Calculated properties

| compound | symmetry | theory | bulk modulus B_0 [GPa] |
|---|---|---|---|
| ThRhAsO | P4/nmm | r2SCAN | 159 |